Task: estimate the LDA result for Ga3Al3As2PSb3 (P31c) (remark: doubtful: it includes the strain energy of another functional's geometry).
Answer: E_rel (reference: P31m ordering, 67% unlike pairs) 0.839 meV/atom

Q: What does PBE+D3(BJ) give for Ge2 Mg3 N6 Si1 (P31c) (remark: doubtful: it includes the strain energy of another functional's geometry)?
A: The E_rel (reference: P31m ordering, 67% unlike pairs) is 2.960 meV/atom.

Task: estimate the PBEsol+D3(BJ) result for Al3 Ga1 In2 N6 (P31m) (P31m configuration, 33% heteroatomic pairs) (remark: doubtful: it includes the strain energy of another functional's geometry).
Answer: E_rel (reference: P31m ordering, 67% unlike pairs) 8.648 meV/atom